Calculations on half-Heusler TiNiSi with DFT (PBEsol) yield a C44 of 108.8 GPa, a Poisson's ratio (Hill) of 0.254, a longitudinal wave velocity of the polycrystalline aggregate of 7.554 km s⁻¹, an aggregate shear-wave velocity VS of 4.336 km s⁻¹ and a Debye temperature from elastic constants of 595.0 K.